First-principles data

r2SCAN meta-GGA predicts that AgScPaS4 (Imma) has a silver 4d occupation number per atom of 9.8, a silver 4d band centre (filled states only, valence band top at zero) of -4.24 eV, a scandium 3d occupation number per atom of 1.6, a protactinium 6d occupation number per atom of 2.3, a protactinium 5f occupation number per atom of 1.8 and a protactinium 5f band centre (filled states only, valence band top at zero) of -1.27 eV.
r2SCAN+U predicts that TlFeO3 (Pnma) has a thallium 6s occupation number per atom of 0.8, a thallium 6s band centre (filled states only, valence band top at zero) of -5.56 eV, a thallium 6p occupation number per atom of 0.7, a thallium 6p band centre (filled states only, valence band top at zero) of -3.35 eV, an iron 3d occupation number per atom of 5.6 and an iron 3d band centre (filled states only, valence band top at zero) of -5.65 eV.
r2SCAN meta-GGA predicts that Mn7GaN2 (P4/mmm) has a manganese 3d occupation number per atom of 5.6, a Mn 3d-band center vs. EF (occupied states) of -3.42 eV, a gallium 4s occupation number per atom of 1.4, a Ga 4s-band center vs. EF (occupied states) of -7.37 eV, a gallium 4p occupation number per atom of 2.9 and a Ga 4p-band center vs. EF (occupied states) of -3.38 eV.
r2SCAN+rVV10 predicts that TlSrCdBr5 (C2/c) has a thallium 6s occupation number per atom of 2.0, a thallium 6s band centre (filled states only, valence band top at zero) of -3.06 eV, a thallium 6p occupation number per atom of 0.8, a cadmium 4d occupation number per atom of 10, a cadmium 4d band centre (filled states only, valence band top at zero) of -7.09 eV and a bromine 4p occupation number per atom of 5.6.
r2SCAN+U+rVV10 gives Cr3SeBr7 (P3m1) a chromium 3d occupation number per atom of 4.6, a chromium 3d band centre (filled states only, valence band top at zero) of -2.19 eV, a selenium 4p occupation number per atom of 4.4, a selenium 4p band centre (filled states only, valence band top at zero) of -1.69 eV, a bromine 4p occupation number per atom of 5.3 and a bromine 4p band centre (filled states only, valence band top at zero) of -2.27 eV.
r2SCAN meta-GGA gives Zr5Pd4Zn (P4/mmm) a zirconium 4d occupation number per atom of 3.0, a Zr 4d-band center vs. EF (occupied states) of -2.26 eV, a palladium 4d occupation number per atom of 9.2, a Pd 4d-band center vs. EF (occupied states) of -3.87 eV, a zinc 3d occupation number per atom of 9.9 and a Zn 3d-band center vs. EF (occupied states) of -7.39 eV.
r2SCAN meta-GGA predicts that Zn16Al13 (I-43m) has a zinc 3d occupation number per atom of 10, a Zn 3d-band center vs. EF (occupied states) of -7.84 eV, an aluminum 3p occupation number per atom of 2.8 and an Al 3p-band center vs. EF (occupied states) of -4.25 eV.
r2SCAN meta-GGA predicts that Ti3Ir4Al (Pmma) has a titanium 3d occupation number per atom of 2.8, a Ti 3d-band center vs. EF (occupied states) of -3.11 eV, an iridium 5d occupation number per atom of 8.0, an Ir 5d-band center vs. EF (occupied states) of -3.67 eV, an aluminum 3p occupation number per atom of 2.4 and an Al 3p-band center vs. EF (occupied states) of -4.46 eV.
r2SCAN meta-GGA gives Sc3Zr2NbN6 (C2/m) a scandium 3d occupation number per atom of 1.5, a Sc 3d-band center vs. EF (occupied states) of -4.08 eV, a zirconium 4d occupation number per atom of 2.3, a Zr 4d-band center vs. EF (occupied states) of -4.47 eV, a niobium 4d occupation number per atom of 3.4 and a Nb 4d-band center vs. EF (occupied states) of -3.77 eV.
r2SCAN+rVV10 gives C7H6CuMo2N4O7 (P-1) an oxygen 2p occupation number per atom of 4.8, an oxygen 2p band centre (filled states only, valence band top at zero) of -2.61 eV, a nitrogen 2p occupation number per atom of 3.2, a nitrogen 2p band centre (filled states only, valence band top at zero) of -5.28 eV, a hydrogen 1s occupation number per atom of 0.6 and a hydrogen 1s band centre (filled states only, valence band top at zero) of -6.70 eV.
r2SCAN meta-GGA predicts that Ag3Al (Imm2) has a silver 4d occupation number per atom of 9.8, an Ag 4d-band center vs. EF (occupied states) of -5.25 eV, an aluminum 3p occupation number per atom of 2.7 and an Al 3p-band center vs. EF (occupied states) of -3.58 eV.
r2SCAN meta-GGA predicts that Y2Ni2Ga (C2/c) has an yttrium 4d occupation number per atom of 2.1, an Y 4d-band center vs. EF (occupied states) of -2.22 eV, a nickel 3d occupation number per atom of 8.9, a Ni 3d-band center vs. EF (occupied states) of -2.01 eV, a gallium 4s occupation number per atom of 1.2 and a Ga 4s-band center vs. EF (occupied states) of -6.89 eV.
r2SCAN+U predicts that NiAl2O4 (Cm) has a nickel 3d occupation number per atom of 8.2, a nickel 3d band centre (filled states only, valence band top at zero) of -2.80 eV, an aluminum 3p occupation number per atom of 0.7, an aluminum 3p band centre (filled states only, valence band top at zero) of -5.28 eV, an oxygen 2p occupation number per atom of 5.2 and an oxygen 2p band centre (filled states only, valence band top at zero) of -4.06 eV.
r2SCAN+rVV10 gives Rb2PbSeS (P21/m) a rubidium 4p occupation number per atom of 6.0, a rubidium 4p band centre (filled states only, valence band top at zero) of -10.91 eV, a lead 6s occupation number per atom of 1.8, a lead 6s band centre (filled states only, valence band top at zero) of -7.39 eV, a lead 6p occupation number per atom of 1.9 and a selenium 4p occupation number per atom of 4.9.
r2SCAN meta-GGA gives La2Pd3AuAs4 (P-4m2) a gold 5d occupation number per atom of 9.6, an Au 5d-band center vs. EF (occupied states) of -5.23 eV, an arsenic 4s occupation number per atom of 1.6, an As 4s-band center vs. EF (occupied states) of -11.57 eV, an arsenic 4p occupation number per atom of 3.6 and an As 4p-band center vs. EF (occupied states) of -3.93 eV.
r2SCAN meta-GGA gives Sc2ZrInB (P4/mmm) an indium 5p occupation number per atom of 2.8, an In 5p-band center vs. EF (occupied states) of -1.35 eV, a boron 2p occupation number per atom of 2.7 and a B 2p-band center vs. EF (occupied states) of -1.60 eV.
r2SCAN+rVV10 predicts that KCaCuCl4 (P21/m) has a potassium 3p occupation number per atom of 6.0, a potassium 3p band centre (filled states only, valence band top at zero) of -13.68 eV, a copper 3d occupation number per atom of 9.8, a copper 3d band centre (filled states only, valence band top at zero) of -0.67 eV, a chlorine 3p occupation number per atom of 5.7 and a chlorine 3p band centre (filled states only, valence band top at zero) of -3.86 eV.
r2SCAN+rVV10 predicts that C10H15N3O5 (P21) has a nitrogen 2p occupation number per atom of 3.6 and a nitrogen 2p band centre (filled states only, valence band top at zero) of -4.81 eV.
r2SCAN+rVV10 gives C9H12BNO4 (P21) an oxygen 2p occupation number per atom of 4.8, an oxygen 2p band centre (filled states only, valence band top at zero) of -3.31 eV, a nitrogen 2p occupation number per atom of 3.9 and a nitrogen 2p band centre (filled states only, valence band top at zero) of -7.13 eV.
r2SCAN meta-GGA predicts that WCrCo2 (P4/mmm) has a tungsten 5d occupation number per atom of 5.0, a W 5d-band center vs. EF (occupied states) of -3.29 eV, a chromium 3d occupation number per atom of 5.2, a Cr 3d-band center vs. EF (occupied states) of -2.18 eV, a cobalt 3d occupation number per atom of 7.8 and a Co 3d-band center vs. EF (occupied states) of -2.05 eV.
r2SCAN meta-GGA predicts that Rh4PdIn5 (P4/mmm) has an indium 5p occupation number per atom of 2.0 and an In 5p-band center vs. EF (occupied states) of -4.20 eV.
r2SCAN meta-GGA predicts that BaHg(SeO3)2 (R-3) has an oxygen 2p occupation number per atom of 5.0 and an oxygen 2p band centre (filled states only, valence band top at zero) of -2.68 eV.
r2SCAN meta-GGA gives Cu2HgSnTeS3 (Cm) a tin 5p occupation number per atom of 2.0, a tellurium 5s occupation number per atom of 1.8, a Te 5s-band center vs. EF (occupied states) of -11.76 eV, a tellurium 5p occupation number per atom of 4.6, a Te 5p-band center vs. EF (occupied states) of -3.15 eV and a sulfur 3p occupation number per atom of 4.8.
r2SCAN meta-GGA gives YbRhAl (Pnma) an aluminum 3p occupation number per atom of 1.9 and an Al 3p-band center vs. EF (occupied states) of -3.05 eV.